Calculated properties

| Formula | Symmetry | Functional | Surface energy [J/m²] |
|---|---|---|---|
| (112)-oriented AcPd2As2 surface | #139 | r²SCAN | 0.8 |
| (111)-oriented TiTa3Si2 surface | #65 | PBEsol | 2.7 |
| (0001)-oriented LiTiTa2N4 surface | #164 | r²SCAN | 1.0 |
| (110)-oriented Cd27Be6Ga2S35 surface | #1 | r²SCAN | 0.5 |